When H in an interstitial position (H_i) in BN (space group F-43m, No. 216) (net spin 0 μB at charge +1 and 1 μB at charge 0) is calculated with r²SCAN (remark: this method missed its lab check), the (1+/0) level relative to the valence band maximum is 3.24 eV and the (1+/0) level's depth below the conduction band minimum is 1.75 eV. We ran HSE06 + a hydrogenic model with r2SCAN's band mass on B in an interstitial position (B_i) in galena (PbS) (remark: a lower state may be missing; spin-orbit coupling matters here, and is left out; this method missed its lab check) and found that its (1+/0) level relative to the valence band maximum is 0.80 eV and its (1+/0) level's depth below the conduction band minimum is 0.00 eV. When Y replacing Al adjacent to Si replacing Al (YAl–SiAl) in wurtzite AlN (in its lowest form at each charge) is calculated with r²SCAN (remark: not checked against measurements), the (0/1−) level relative to the valence band maximum is 4.85 eV, the pressure coefficient of ε(0/-1) − EV is 21 meV/GPa and the d[EC − ε(0/-1)]/dP is 21 meV/GPa. When Zr replacing Mg (ZrMg) in MgO (space group Fm-3m, No. 225) (net spin 1 μB at charge +1 and 2 μB at charge 0) is calculated with r²SCAN (remark: this method missed its lab check), the (1+/0) level relative to the valence band maximum is 5.08 eV and the (1+/0) level's depth below the conduction band minimum is 0.61 eV.